Simulation summary

[r2SCAN+rVV10] film of hexagonal MoS₂ (0001) on orthorhombic KO (111): work of separation = 0.355 J/m², shortest distance across = 3.12 Å, interface dipole = 2.50 eV
[r2SCAN+rVV10] monolayer HfSe2 on NiSi2(111): unrelaxed work of separation = 0.602 J/m², spacing = 2.60 Å, work function of the contact = 4.66 eV, change of vacuum level on adding the sheet = 0.238 eV
[HSE06 with r2SCAN's spin-orbit shift] 1L-PtSeTe/1L-PtSe₂: calculated lower sheet's gap = 1.74 eV, calculated upper sheet's gap = 1.13 eV
[r2SCAN+rVV10 with HSE06 band edges] Fm-3m Pb(100) on Pm-3m SrTiO3(100) (remark: this method failed a lab check: a barrier's change between two metals on one substrate): electron barrier = 0.275 eV, hole barrier = 3.06 eV
[r2SCAN+rVV10 with HSE06 band edges] bcc Ta (110)/orthorhombic BaSi₂O₅ (100) Schottky contact, coincidence cell 2 (remark: this method failed a lab check: a barrier's change between two metals on one substrate): electron barrier = 1.44 eV, hole barrier = 5.24 eV
[r2SCAN+rVV10] film of fluorite-type PtIn₂ (111) on fcc Cu (111): work of separation = 2.06 J/m², shortest distance across = 2.60 Å, contact potential = -0.800 eV
[r2SCAN+rVV10 with HSE06 band edges] cubic Pd₃Sn (100)/orthorhombic PdP₂O₆ (210) Schottky contact (remark: this method failed a lab check: a barrier's change between two metals on one substrate): electron barrier = 2.20 eV, hole barrier = 1.76 eV
[r2SCAN+rVV10] film of cubic Li₂S (111) on cubic AlP (111)A, coincidence cell 2: work of separation = 1.12 J/m², shortest distance across = 2.40 Å, interface dipole = -1.96 eV
[r2SCAN+rVV10 with HSE06 band edges] rock-salt LiI (110) grown on orthorhombic CsS (101), coincidence cell 2: valence offset (film less substrate) = -0.444 eV, conduction offset (film less substrate) = 1.82 eV
[r2SCAN+rVV10] monolayer WS2 on TiN(110): unrelaxed work of separation = 1.11 J/m², spacing = 2.55 Å, work function of the contact = 3.07 eV, change of vacuum level on adding the sheet = 1.09 eV
[r2SCAN+rVV10] film of monoclinic HfTe₃ (001) on cubic ScAl₃ (100): work of separation = 1.01 J/m², shortest distance across = 2.98 Å, contact potential = 1.03 eV
[r2SCAN+rVV10] film of hexagonal V₂AlC (0001) on rhombohedral CaMgC₂O₆ (213̄4) (remark: this method failed a lab check: work of separation): work of separation = 1.87 J/m²
[r2SCAN+rVV10] film of rhombohedral ZnPdF₆ (011̄2) on monoclinic HfSe₃ (001): work of separation = 0.305 J/m², shortest distance across = 2.59 Å, interface dipole = 2.07 eV
[r2SCAN+rVV10] film of hexagonal Cd (0001) on monoclinic Ni₃Sn₄ (100): shortest distance across = 2.57 Å
[r2SCAN+rVV10 with HSE06 band edges] tetragonal ZrH₂ (101)/hexagonal BaNiO₃ (101̄0) Schottky contact (remark: this method failed a lab check: a barrier's change between two metals on one substrate): electron barrier = 0.596 eV, hole barrier = 2.60 eV
[r²SCAN] MoSi2 on GaP(001): interface energy = 1.90 J/m²
[r2SCAN+rVV10] HfTe₂/1L MoSSe (S side down) junction: unrelaxed work of separation = 0.266 J/m², spacing = 3.49 Å, work function of the contact = 4.88 eV, change of vacuum level on adding the sheet = -0.679 eV
[r2SCAN+rVV10] film of orthorhombic Sr₂Sn (100) on orthorhombic Rh₂O₃ (100): work of separation = 2.38 J/m², shortest distance across = 2.27 Å, interface dipole = -2.24 eV
[r2SCAN+rVV10] film of M'-GdTaO₄ (001) on cubic Cu₃NbSe₄ (110): work of separation = 0.825 J/m², shortest distance across = 1.87 Å, interface dipole = 0.0867 eV
[r2SCAN+rVV10 with HSE06 band edges] orthorhombic K₂S₃ (010) grown on triclinic HfZrO₄ (001) [baddeleyite (001)]: valence offset (film less substrate) = 2.24 eV, conduction offset (film less substrate) = -0.757 eV
[r2SCAN+rVV10 with HSE06 band edges] hexagonal Re (0001)/cubic BeSe (111)A Schottky contact (remark: this method failed a lab check: a barrier's change between two metals on one substrate): electron barrier = 1.35 eV, hole barrier = 1.99 eV
[r2SCAN+rVV10] film of tetragonal Sn (101) on triclinic HfZrO₄ (110) [baddeleyite (110)] (remark: this method failed a lab check: work of separation): work of separation = 0.786 J/m²
[r2SCAN+rVV10] Pnma NiGe(011) on P6/mmm NbB2(11-20): work of separation = 3.01 J/m², shortest distance across = 2.13 Å, contact potential = 0.0218 eV
[r2SCAN+rVV10 with HSE06 band edges] orthorhombic SnS (100) grown on tetragonal Bi₂O₂Se (103), coincidence cell 2: valence offset (film less substrate) = 1.03 eV, conduction offset (film less substrate) = 1.31 eV